{"formula": "I6Li2Pd", "sg": "I4/mmm, No. 139", "case": "at p = 1 GPa", "xc": "PBE", "cell length a [Å]": 8.477, "unit-cell edge length c [Å]": 8.674, "D_calc [g/cm^3]": 4.698, "⟨dNN⟩ [Å]": 2.937, "shortest I nearest-neighbour distance [Å]": 2.664, "ΔV/V0 [%]": -5.169}
{"formula": "AgAu", "sg": "P-6m2, No. 187", "xc": "WC", "remark": "doubtful", "avg. Fermi velocity vF [10⁵ m/s]": 12.44}